Computed values

Formula	System	Functional	Remark	Adsorption energy for molecular (undissociated) adsorption, negative if favourable [eV]
amorphous Al2O3 film surface with an areal OH density of 7.2/nm²	MoCl5 adsorbed on a full inhibitor layer of isopropanol (bound by iPrOH + OH* → C3H7O* + H2O; 3.6 per nm²), less one molecule per cell,, 1.11 nm² cell	rev-vdW-DF2//r2SCAN+rVV10	not checked against measurements; one patch of a glass that a learned potential made; the slab has a lower form	-0.79
bare Cu(111)	MoO2Cl2 adsorbed, 0.88 nm² cell	RPBE//r2SCAN+rVV10	not checked against measurements	0.48
SiO2(101) (α-cristobalite, 4.9 Si-H/nm²)	MoOCl4 adsorbed, 1.63 nm² cell	rev-vdW-DF2//r2SCAN+rVV10	not checked against measurements	-0.43
bare TiN(100)	bis(ethylbenzene)molybdenum adsorbed on a full inhibitor layer of trimethoxy(propyl)silane (bound by Si(nPr)(OMe)3 → SiC5H13O2* + CH3O*; 1.7 per nm²), 1.78 nm² cell	optB88-vdW//r2SCAN+rVV10	not checked against measurements	-0.85